Simulation summary

Compound  Space group  Case  Method  Result
Pd3Al  Cmmm  -  LDA  DOS within ~0.2 eV of E_F 0.515 states/eV per atom
Sc5As4Se  I4/m  -  SOGGA  DOS within ~0.2 eV of E_F 0.219 states/eV per atom
Ba2CuP2  Cmc21  +4.5% shear strain between [100] and [001]  r²SCAN  DOS within ~0.2 eV of E_F 0.586 states/eV per atom; strain energy 3.162 meV atom⁻¹; shear stress 0.755 GPa
CuS2  R-3m  -  r2SCAN+rVV10  DOS within ~0.2 eV of E_F 0.594 states/eV per atom; average v_F 5.372 10⁵ m/s
Pd6AgAl2  Fmmm  -  r2SCAN+rVV10  DOS within ~0.2 eV of E_F 0.326 states/eV per atom
La  Im-3m  -  HSE  DOS within ~0.2 eV of E_F 2.510 states/eV per atom; average v_F 3.138 10⁵ m/s
TiNiCu2  F-43m  -  r²SCAN  DOS within ~0.2 eV of E_F 0.784 states/eV per atom; average v_F 3.538 10⁵ m/s; isotropic shear modulus μ (Hill approximation) 38.09 GPa; VRH Young's modulus 106.5 GPa; ΔE relative to P4/nmm 31.30 meV atom⁻¹; VRH Poisson's ratio 0.397
Mg3Pd4In2  P-3m1  -  r²SCAN  DOS within ~0.2 eV of E_F 0.333 states/eV per atom